Calculated properties

[PBEsol] NaAg2InCl6 [R3], -3% biaxial strain in the (0001) plane (remark: without LO-TO splitting): ω_max(Γ) = 268 cm-1
[HISS] MgAlGaSnAs4 [I-4], at 1 GPa (remark: without LO-TO splitting): ω_max(Γ) = 353 cm-1
[MACE-MPA-0 (machine-learned potential)] Ba2AgCuSb2 (barium silver copper antimonide) [P-6m2], on the lattice of Ba2AgCuAs2 (remark: without LO-TO splitting): ω_max(Γ) = 211 cm-1
[HISS] Sr2NbO4 (strontium niobium oxide) [I4/mmm], at 5 GPa (remark: without LO-TO splitting): ω_max(Γ) = 681 cm-1
[PET-MAD-S 1.6 (machine-learned potential)] In2Al2PAs3 [P3m1], +2.4% biaxial strain in the (10-10) plane (remark: without LO-TO splitting): ω_max(Γ) = 407 cm-1
[PET-MAD-S 1.6 (machine-learned potential)] Mg2SnHg3Se3Te3 [Cm] (remark: without LO-TO splitting): ω_max(Γ) = 273 cm-1
[r2SCAN] 2H-BaNiO3, -1.5% biaxial strain in the (10-10) plane (remark: without LO-TO splitting): ω_max(Γ) = 666 cm-1
[PBEsol] chalcopyrite ZnSnAs2, -1.6% uniaxial strain along [001] (remark: doubtful: differences from other cells or methods may come from unequal k-meshes, smearings or other settings; without LO-TO splitting): ω_max(Γ) = 239 cm-1